tetragonal Ca₁₆Al₂₄Cr₃MoO₆₄ (I4̄, no. 82) | r²SCAN | cell volume per atom: 14.9 Å³ per atom
Ir16Si15P (Cm) | r²SCAN | bulk modulus: 224 GPa
triclinic K₂SrNb₅SbCl₁₈ (P1, no. 1), start: r²SCAN | GW (G0W0@r2SCAN) | computed band gap: 2.23 eV
tetragonal Mg₂GeSiP₄ (I4̄, no. 82) | r²SCAN | G: 36 GPa | Young's modulus of elasticity: 94 GPa
FeAl2O4 (Fd-3m), (100) surface | r²SCAN (remark: may be polar) | surface energy γ: 1.49 J m-2
monoclinic Na₄MgSi₂Se₆ (C2, no. 5) | r2SCAN's bands and phonons, by Fröhlich's formula | Fröhlich α (electron or hole, whichever is larger) with r2SCAN phonons: 3.4
Ga8Sb7N (F-43m) | r²SCAN | computed band gap: 0.00 eV
rhombohedral Mg₂RhCu₃ (R3̄m, no. 166), (101̄7) surface plane | r²SCAN | surface energy γ: 1.54 J m-2